Calculated properties

| Crystal | Symmetry | System | Method | Remark | Result |
|---|---|---|---|---|---|
| Cr2Se3 (dichromium triselenide) | P-31c | substitutional Ti on the Cr site (Ti_Cr) (site 2 of 3), site fraction 1/16 | r2SCAN | - | average DOS within approximately ±0.4 eV of the Fermi level 0.177 states/eV per atom; near-E_F spin polarization 95.20 %; net magnetic moment of the simulation cell (spin only) 46 Bohr magnetons; largest local magnetic moment (spin contribution) 3.181 Bohr magnetons |
| Ag2NiO2 | R-3m | substitutional N on the O site (N_O), x_N = 12.5% | PBEsol | - | average DOS within approximately ±0.4 eV of the Fermi level 0.407 states/eV per atom; near-E_F spin polarization 17.31 %; largest local magnetic moment (spin contribution) 0.616 Bohr magnetons |
| La6Sn2NO | Fm-3m | substitutional C on the N site (C_N), site fraction 1/4 | HSE06 | - | average DOS within approximately ±0.4 eV of the Fermi level 0.554 states/eV per atom |
| Sr4Au2N | I4/mmm | - | rev-vdW-DF2 | - | average DOS within approximately ±0.4 eV of the Fermi level 0.493 states/eV per atom |
| Hf3N | P6322 | - | PBEsol | doubtful: the average over energy may be far from the value at the Fermi level itself, and can even change the other way | average DOS within approximately ±0.4 eV of the Fermi level 0.545 states/eV per atom |
| Zr4ZnO2 | P21/m | - | SG4 | - | average DOS within approximately ±0.4 eV of the Fermi level 0.490 states/eV per atom |
| Cu4In3Sn | Pmm2 | substitutional Pb on the In site (Pb_In) (site 2 of 3), site fraction 1/12 | PBEsol | - | average DOS within approximately ±0.4 eV of the Fermi level 0.317 states/eV per atom |
| corundum-type titanium sesquioxide | R-3c | substitutional Re on the Ti site (Re_Ti), site fraction 1/16 | r2SCAN | - | average DOS within approximately ±0.4 eV of the Fermi level 0.457 states/eV per atom |
| ordered Hf1.5Zr0.5Co | Pmc21 | substitutional Rh on the Co site (Rh_Co) (next to 5 Hf and 2 Zr), site fraction 1/8 | HSE06 | - | average DOS within approximately ±0.4 eV of the Fermi level 0.528 states/eV per atom |
| AuSb3Se3 | P21/m | substitutional Bi on the Sb site (Bi_Sb) (next to 2 Au and 3 Se), site fraction 1/12 | PBEsol | - | average DOS within approximately ±0.4 eV of the Fermi level 0.362 states/eV per atom |
| Mg6GaSn | P4/mmm | neutral Mg vacancy (V_Mg) (next to 4 Ga and 8 Mg), 32-atom host supercell | PBEsol | - | average DOS within approximately ±0.4 eV of the Fermi level 0.393 states/eV per atom |
| NbW2MoS8 | Pmm2 | - | LDA | - | average DOS within approximately ±0.4 eV of the Fermi level 0.294 states/eV per atom |